[r2SCAN] BaMg3(CO3)4 (space group R32, #155): electron effective mass in the ab plane = 2.1 mₑ, conduction-band effective mass along c = 4.2 mₑ